Simulation summary

amorphous Al2SiO5, reaction Al-O + NH3 → Al-NH2 + H-O of one molecule with one Al-O bond, at one 1.72 Å bond picked for a low transition state and for a low product, with the attacked Al bonded to 4 O, and the leaving O to 2 Al at an angle of 169° to the bond, at the transition state / r²SCAN+rVV10 (remark: a learned potential made the glass; other bonds change too; the attacked bond doesn't fully break) / imaginary-mode wavenumber with the rest of the host held rigid: 84 cm⁻¹ / interatomic distance from the attacked Al center to the leaving-group O: 1.88 Å / separation between the Al under attack and the incoming molecule's N: 2.46 Å / separation between the incoming molecule's N and the transferred H: 1.83 Å / leaving O–transferred H separation: 1.02 Å
CaMgSi₂O₆ (amorphous), reaction Ca-O + H2 → Ca-H + H-O of one molecule with one Ca-O bond, at one 2.31 Å bond picked for a low transition state, with the attacked Ca bonded to 6 O, and the leaving O to 1 Si and 2 Ca at angles of 108° and 132° to the bond, at the transition state / r²SCAN+rVV10 (remark: a learned potential made the glass; other bonds change too; the attacked bond doesn't fully break) / imaginary-mode wavenumber with the rest of the host held rigid: 123 cm⁻¹ / interatomic distance from the attacked Ca center to the leaving-group O: 2.53 Å / distance of the molecule's attacking hydrogen atom from the attacked calcium atom: 2.40 Å / interatomic distance between the reacting molecule's attacking H and the migrating H: 1.75 Å / leaving O–transferred H separation: 1.00 Å
amorphous hydrogenated silicon carbide (a-SiC:H) containing 42 at.% hydrogen (Si₄₀C₄₄H₆₀ model), reaction Si-CH3 + HBr → Si-Br + CH4 of one molecule with one Si-CH3 bond, at the TS of a representative 1.89 Å Si–C bond, attacked Si with 4 C neighbours, leaving C with 3 H and 1 Si at 111°, 111°, 112° to the bond / r²SCAN+rVV10 (remark: the glass is a bond-switching model) / imaginary-mode wavenumber with the rest of the host held rigid: 323 cm⁻¹ / interatomic distance from the attacked Si center to the leaving-group C: 2.11 Å / separation between the Si under attack and the incoming molecule's Br: 3.75 Å / separation between the incoming molecule's Br and the transferred H: 1.90 Å / leaving C–transferred H separation: 1.22 Å
GeSe₂ (amorphous), reaction Se-Se + HBr → Se-Br + H-Se of one molecule with one Se-Se bond, at one 2.35 Å bond picked as typical, with the attacked Se bonded to 1 Se and 1 Ge, and the leaving Se to 1 Se and 1 Ge at an angle of 91° to the bond, at the transition state / r²SCAN+rVV10 (remark: a learned potential made the glass) / imaginary-mode wavenumber with the rest of the host held rigid: 8 cm⁻¹ / r(Se_attacked···Se_leaving): 2.37 Å / separation between the Se under attack and the incoming molecule's Br: 3.86 Å / separation between the incoming molecule's Br and the transferred H: 4.99 Å / leaving Se–transferred H separation: 1.49 Å
Zn₂SiO₄ (amorphous), reaction Zn-O + CH3OH → Zn-OCH3 + H-O of one molecule with one Zn-O bond, at one 2.05 Å bond picked for a low transition state and for a low product, with the attacked Zn bonded to 4 O, and the leaving O to 1 Si and 2 Zn at angles of 121° and 122° to the bond, at the transition state / r²SCAN+rVV10 (remark: a learned potential made the glass; other bonds change too) / imaginary-mode wavenumber with the rest of the host held rigid: 105 cm⁻¹ / interatomic distance from the attacked Zn center to the leaving-group O: 3.35 Å / separation between the Zn under attack and the incoming molecule's O: 3.07 Å / separation between the incoming molecule's O and the transferred H: 1.25 Å / leaving O–transferred H separation: 1.18 Å
organosilicate glass (SiCOH) with one methyl group to three Si (modelled as Si30C10O55H30), reaction Si-CH3 + CH3OH → Si-OCH3 + CH4 of one molecule with one Si-CH3 bond, at one 1.83 Å bond picked for a low transition state, with the attacked Si bonded to 3 O and 1 C, and the leaving C to 3 H and 1 Si at angles of 108°, 112° and 113° to the bond, at the transition state / r²SCAN+rVV10 (remark: the glass is a bond-switching model) / imaginary-mode wavenumber with the rest of the host held rigid: 1151 cm⁻¹ / interatomic distance from the attacked Si center to the leaving-group C: 2.15 Å / separation between the Si under attack and the incoming molecule's O: 1.77 Å / separation between the incoming molecule's O and the transferred H: 1.13 Å / leaving C–transferred H separation: 1.46 Å
HfAl₂O₅ (amorphous), reaction Hf-O + NH3 → Hf-NH2 + H-O of one molecule with one Hf-O bond, at the saddle point, site: 1.96 Å Hf–O bond selected for low product energy, Hf coordinated by 6 O, leaving O by 2 Hf, angle to the bond 139° / r²SCAN+rVV10 (remark: a learned potential made the glass; other bonds change too; leaves out any barrier to the bond's final parting) / imaginary-mode wavenumber with the rest of the host held rigid: 290 cm⁻¹ / interatomic distance from the attacked Hf center to the leaving-group O: 2.12 Å / separation between the Hf under attack and the incoming molecule's N: 2.59 Å / separation between the incoming molecule's N and the transferred H: 1.13 Å / leaving O–transferred H separation: 1.29 Å
AlN (amorphous), reaction Al-N + H2S → Al-SH + H-N of one molecule with one Al-N bond, at one 1.84 Å bond picked for a low transition state, with the attacked Al bonded to 4 N, and the leaving N to 4 Al at angles of 87°, 119° and 125° to the bond, at the transition state / r²SCAN+rVV10 (remark: a learned potential made the glass; other bonds change too; the attacked bond doesn't fully break) / imaginary-mode wavenumber with the rest of the host held rigid: 651 cm⁻¹ / interatomic distance from the attacked Al center to the leaving-group N: 1.90 Å / separation between the Al under attack and the incoming molecule's S: 2.57 Å / separation between the incoming molecule's S and the transferred H: 1.41 Å / leaving N–transferred H separation: 1.53 Å
amorphous Hf2Si2O5N2, reaction Hf-O + H2 → Hf-H + H-O of one molecule with one Hf-O bond, at one 2.17 Å bond picked as typical, with the attacked Hf bonded to 6 O and 1 N, and the leaving O to 1 Si and 2 Hf at angles of 98° and 121° to the bond, at the transition state / r²SCAN+rVV10 (remark: a learned potential made the glass; other bonds change too; the attacked bond doesn't fully break) / imaginary-mode wavenumber with the rest of the host held rigid: 542 cm⁻¹ / interatomic distance from the attacked Hf center to the leaving-group O: 2.32 Å / distance of the molecule's attacking hydrogen atom from the attacked hafnium atom: 2.15 Å / interatomic distance between the reacting molecule's attacking H and the migrating H: 1.27 Å / leaving O–transferred H separation: 1.09 Å
GeO₂ (amorphous), reaction Ge-O + CH3OH → Ge-OCH3 + H-O of one molecule with one Ge-O bond, TS for attack on Ge with 4 O ligands, at one bond of length 1.77 Å selected for a low transition state, leaving O attached to 2 Ge at 124° relative to the bond / r²SCAN+rVV10 (remark: a learned potential made the glass) / imaginary-mode wavenumber with the rest of the host held rigid: 620 cm⁻¹ / interatomic distance from the attacked Ge center to the leaving-group O: 2.13 Å / separation between the Ge under attack and the incoming molecule's O: 1.88 Å / separation between the incoming molecule's O and the transferred H: 1.19 Å / leaving O–transferred H separation: 1.23 Å